Simulation summary

LC-ωPBE-D3(BJ)/SMD//B3LYP-D4 run on the aqueous cleavage of the Ge-O bond of GeF3-OSiH3 (a cluster model of SiGe's oxide) by H3PO4, 3 further explicit waters, etchant at 1 mol/L, associative path (remark: this method missed its lab check) finished: effective activation Gibbs energy at 25 °C (maximum rise above the lowest preceding minimum, reactants included) = 51.9 kJ/mol, common logarithm of the transition-state theory (TST) rate per bond per second in 1 molar etchant at 25 °C = 3.7
LC-ωPBE-D3(BJ)/SMD//B3LYP-D4 run on the aqueous cleavage of the Si-O bond of Si(CH2Cl)(OH)2-OSiH3 (a cluster model of a low-k film or a silane's monolayer) by HF2⁻, 3 further explicit waters, etchant at 1 mol/L, associative path (remark: this method missed its lab check) finished: effective activation Gibbs energy at 25 °C (maximum rise above the lowest preceding minimum, reactants included) = 61.6 kJ/mol, common logarithm of the transition-state theory (TST) rate per bond per second in 1 molar etchant at 25 °C = 2.0
LC-ωPBE-D3(BJ)/SMD//B3LYP-D4 run on the aqueous cleavage of the Si-Si bond of SiH2(SiH3)-SiH3 (a cluster model of silicon) by HF2⁻ with NH4⁺, 3 further explicit waters, etchant at 1 mol/L, its parts already together, an alternative to the lowest path found, direct path with no adduct (remark: this method missed its lab check) finished: effective activation Gibbs energy at 25 °C (maximum rise above the lowest preceding minimum, reactants included) = 117.9 kJ/mol
ωB97M-V/SMD//B3LYP-D4 run on reaction of SiH2(NH2)-NHSiH3 (H-rich nitride or polysilazane model cluster) with OH⁻ in water to break the Si–N bond, microsolvated by 3 extra waters, 1 mol/L etchant, associative route, not the most favorable path found (remark: this method missed its lab check; ωB97M-V's Si-N barriers are far below those from measured etch rates) finished: effective activation Gibbs energy at 25 °C (maximum rise above the lowest preceding minimum, reactants included) = 49.7 kJ/mol
PBE0-D3(BJ)/SMD//B3LYP-D4 run on Si–O bond-breaking reaction of the SiO2 model cluster SiF3-OSi(OH)3 with HF and HCl in water, with 3 extra water molecules treated explicitly, 1 mol L⁻¹ preassembled etchant, via an associative pathway (remark: this method missed its lab check) finished: effective activation Gibbs energy at 25 °C (maximum rise above the lowest preceding minimum, reactants included) = 37.7 kJ/mol, log10 of the per-bond transition state theory rate in s⁻¹ at 25 °C with 1 M preformed etchant complex = 6.2
ωB97M-V/SMD//B3LYP-D4 run on the aqueous cleavage of the Si-Ge bond of Si(GeH3)3-GeH3 (a cluster model of SiGe) by HF2⁻, 3 further explicit waters, etchant at 1 mol/L, associative path (remark: this method missed its lab check; ωB97M-V's barriers for Ge and SiGe are far above those from measured etch rates) finished: effective activation Gibbs energy at 25 °C (maximum rise above the lowest preceding minimum, reactants included) = 98.6 kJ/mol, common logarithm of the transition-state theory (TST) rate per bond per second in 1 molar etchant at 25 °C = -4.5, log_10 of the per-bond second-order Eyring rate constant (M⁻¹ s⁻¹) at 25 °C in the dilute limit = -4.5
ωB97M-V/SMD//B3LYP-D4 run on Si–O bond scission by HF in water for the SiH2(OH)–OSiH3 cluster model of hydrogen silsesquioxane (HSQ), plus 3 explicit H2O, etchant conc. 1 M, proceeding associatively (remark: this method missed its lab check) finished: effective activation Gibbs energy at 25 °C (maximum rise above the lowest preceding minimum, reactants included) = 47.2 kJ/mol, common logarithm of the transition-state theory (TST) rate per bond per second in 1 molar etchant at 25 °C = 4.5, log_10 of the per-bond second-order Eyring rate constant (M⁻¹ s⁻¹) at 25 °C in the dilute limit = 4.5
LC-ωPBE-D3(BJ)/SMD//B3LYP-D4 run on Si–Si bond-breaking reaction of F⁻ with SiH(GeH3)(SiH3)-SiH3, a cluster model for SiGe, in water, plus 3 explicit H2O, etchant conc. 1 M, proceeding associatively (remark: this method missed its lab check) finished: effective activation Gibbs energy at 25 °C (maximum rise above the lowest preceding minimum, reactants included) = 131.9 kJ/mol, common logarithm of the transition-state theory (TST) rate per bond per second in 1 molar etchant at 25 °C = -10.3
PBE0-D3(BJ)/SMD//B3LYP-D4 run on reaction of HF with Si(OSiH3)F2–OSiH3 (model compound for SiO2) that cleaves the Si–O linkage in aqueous solution, no further explicit waters, etchant at 1 mol/L, associative path (remark: this method missed its lab check) finished: effective activation Gibbs energy at 25 °C (maximum rise above the lowest preceding minimum, reactants included) = 109.3 kJ/mol, common logarithm of the transition-state theory (TST) rate per bond per second in 1 molar etchant at 25 °C = -6.3
ωB97M-V/SMD//B3LYP-D4 run on the aqueous cleavage of the Si-Si bond of SiH(GeH3)2-SiH3 (a cluster model of SiGe) by HF2⁻, 3 further explicit waters, etchant at 1 mol/L, an alternative to the lowest path found, direct path with no adduct (remark: this method missed its lab check) finished: effective activation Gibbs energy at 25 °C (maximum rise above the lowest preceding minimum, reactants included) = 114.6 kJ/mol
PBE0-D3(BJ)/SMD//B3LYP-D4 run on reaction of the F⁻ anion with GeF3–OGe(OH)3 (model compound for GeO2) that cleaves the Ge–O linkage in water, microsolvated by 3 extra waters, 1 mol/L etchant, associative route, not the most favorable path found (remark: this method missed its lab check; rough, as a constrained structure stands in for a saddle) finished: effective activation Gibbs energy at 25 °C (maximum rise above the lowest preceding minimum, reactants included) = 32.7 kJ/mol
r²SCAN-D4/SMD//B3LYP-D4 run on the aqueous cleavage of the Si-Si bond of Si(OH)3-SiH3 (a cluster model of silicon) by water, 4 further explicit waters, in pure water, associative path (remark: this method missed its lab check) finished: effective activation Gibbs energy at 25 °C (maximum rise above the lowest preceding minimum, reactants included) = 84.2 kJ/mol, log10 of the Eyring rate constant per bond (s⁻¹) in pure water at 25 °C = -2.0